| compound | space group | case | method | remark | isotropic ⁹¹Zr hyperfine coupling a [MHz] |
|---|---|---|---|---|---|
| m-ZrO2 | - | titanium atom occupying a zirconium lattice site, charge -1, spin 1/2, about C1 symmetry, nucleus: Zr with 7 O at 2.08 to 2.27 Å, 3.45 Å from the atom with the most spin | DFT-HSE06 | hardly checked against measurements for such a metal; the isotropic part is numerically unsure by about 3 MHz; the isotropic part lacks core polarization | -2.91 |
| HfZrO4 | Pc | pair made of a fluorine atom occupying an oxygen lattice site and a fluorine atom occupying an oxygen lattice site, polar orthorhombic phase, Hf and Zr in alternate (001) planes, charge +1, spin 1/2, on the O site with 1 Hf and 2 Zr at a mean 2.11 Å and the O site with 2 Hf and 1 Zr at a mean 2.11 Å, about C1 symmetry, nucleus: Zr with 5 O at 2.13 to 2.22 Å and 2 F at 2.18 to 2.33 Å, with the most spin | PBEsol on HSE06 geometries | hardly checked against measurements for such a metal; this charge is never the stable one; much of the isotropic part may be the PAW potential's error; the isotropic part is numerically unsure by about 3 MHz; the orbital term is left out, and may be large; the isotropic part lacks core polarization | 52.3 |